Simulation summary

MACE-MPA-0 (machine-learned potential) gives La₃RuZn₂ (space group #123) a lowest optical phonon frequency at Γ (imaginary shown as negative) of 24.23 cm⁻¹.

optB88-vdW predicts that YZrInGa (space group P4mm) (remark: doubtful: it includes the strain energy of another functional's geometry) has a formation energy of -0.4 eV atom⁻¹.

r²SCAN+D3(BJ)-ATM predicts that Cs₂ScAlTe₄ (space group #5) has a lowest optical phonon frequency at Γ (imaginary shown as negative) of 26.03 cm⁻¹, an average high-frequency dielectric constant of 4.484 and a polarization-averaged long-wavelength refractive index of 2.118.

PET-OMat-S (machine-learned potential) predicts that La₂RuTe (space group #166) has an elastic stiffness coefficient c44 of 31.66 GPa, a Voigt-Reuss-Hill Poisson ratio ν_VRH of 0.319, a longitudinal acoustic velocity (polycrystalline average) of 3.611 km/s, a transverse acoustic velocity vT in polycrystalline form of 1.861 km/s and a Debye temperature derived from elastic moduli of 199.3 K.